4H-SiC [P63mc] | HSE06 hybrid DFT (remark: doubtful: it includes the strain energy of another functional's geometry) | formation energy from the elements -0.31 eV per atom [measured: formation enthalpy = -66.6 kJ/mol (4H)]
TiLi2N2 [P-3m1], under uniaxial strain of +1.2% in the [1-100] direction | DD-RSH-CAM | calculated band gap E_g 2.20 eV
Zn3AgMg2 [R-3m] | HSE06 hybrid DFT | calculated band gap E_g 0.00 eV
Ag2SrSe2 [P-3m1] | DFT-LDA | single-crystal elastic constant C13 45.28 GPa | single-crystal elastic constant C33 94.38 GPa | single-crystal elastic constant C44 7.01 GPa | ν_VRH 0.389 | v_L (polycrystal) 3.553 km s⁻¹ | S-wave velocity of the polycrystalline material 1.515 km s⁻¹
TiSc [P-3m1], superlattice, 2/2 stacking | HSE06 hybrid DFT | calculated band gap E_g 0.00 eV
Ga2Au2HfBa [P-6m2] | PET-OMat-S (machine-learned potential) | minimum optical phonon frequency ω_min at the Γ point (imaginary modes negative) 53.50 cm^-1
beta-MoGe2 [I4/mmm], +4.5% shear strain between [001] and [100] | HSE12 | DOS within ~0.2 eV of E_F 0.062 states/eV per atom | energy difference ΔE with respect to the unstrained lattice 17.36 meV atom⁻¹ | shear stress τ 8.373 GPa
Ta5Pd2 [I4/mmm] | DFT-LDA (remark: doubtful: it includes the strain energy of another functional's geometry) | formation energy from the elements -0.21 eV per atom
BaSrZn2SiSn [P3m1] | DFT (PBEsol) | minimum optical phonon frequency ω_min at the Γ point (imaginary modes negative) 59.39 cm^-1 | phonon-limited in-plane resistivity ρ_ab at 300 K 49.04 μΩ-cm | 300 K lattice-scattering resistivity along c 393.4 μΩ-cm | total EPC strength λ 0.275 | electron mean free path at 300 K 7.447 nm
InAuNi2 [P4/mmm] | optB88-vdW | formation energy from the elements -0.10 eV per atom
TlAlCu2Se4 [I-4] | HSE06 hybrid DFT | calculated E_g^dir 0.710 eV
Al3Cu2Ba [P6/mmm] | SCAN (remark: doubtful: it includes the strain energy of another functional's geometry) | formation energy from the elements -0.27 eV per atom
ZnNa3F6 [R3], at the lattice parameters of Na3HgF6 | r2SCAN meta-GGA | calculated band gap E_g 0.00 eV
YAcNa2Te2S2 [P2/m] | r2SCAN meta-GGA | average high-frequency dielectric constant 5.251 | long-wavelength refractive index n_∞ averaged over polarisation directions 2.292
TlBiF4 [R-3m] | r2SCAN meta-GGA | ρ_calc 7.386 g/cm3 | mean NN distance 2.401 Å | cell parameter a 4.144 Å | unit cell dimension c 22.20 Å | mean bond length between the Bi site and its 4 nearest neighbours 2.340 Å
Ga3In3Sc4La2 [I4/mmm] | r2SCAN meta-GGA | atomic volume 23.2 Å³ per atom